Formula, Space group, Theory, Result
tetragonal AuPtAg2Ba, I4mm, r2SCAN meta-GGA, density 10.66 g/cm³; mean distance to the nearest neighbour 2.826 Å; lattice constant a 4.320 Å; lattice constant c 12.43 Å; mean distance from the Ag site to its 8 nearest neighbours 2.929 Å
tetragonal InCu2BSe4, I-4, r2SCAN meta-GGA, density 5.729 g/cm³; mean distance to the nearest neighbour 2.241 Å; lattice constant a 5.515 Å; lattice constant c 10.84 Å; mean distance from In to its 4 nearest neighbours 2.595 Å; mean distance from B to its 4 nearest neighbours 2.094 Å
GaBNSb, Pmc21, r2SCAN meta-GGA, density 5.210 g/cm³; mean distance to the nearest neighbour 1.907 Å; lattice constant a 3.229 Å; lattice constant b 8.729 Å; lattice constant c 4.891 Å; mean distance from the Sb site to its 2 nearest neighbours 2.622 Å
tetragonal GaZnMn, P4/nmm, r2SCAN meta-GGA, density 6.919 g/cm³; mean distance to the nearest neighbour 2.551 Å; lattice constant a 3.839 Å; lattice constant c 6.189 Å; mean distance from the Ga site to its 9 nearest neighbours 2.651 Å